crystal	case	method	Wiberg bond index (WBI) for Au–N(ligand ring)	Wiberg bond index (WBI) of the Au–water bond
neutral complex [Au(CH2N5)(H2O)] in water	linear, singlet, ligand bound by 1 ring N; ligand, in any protonation state: 5-aminotetrazolate	ωB97M-V/SMD//B3LYP-D4 with no outer waters	0.49	0.27
aqueous-phase [Au(C3H4N2)(H2O)]+	linear, singlet, ligand bound by 1 ring N, protonated at ring N; ligand, in any protonation state: pyrazole	ωB97M-V/SMD//B3LYP-D4 with no outer waters	0.46	0.28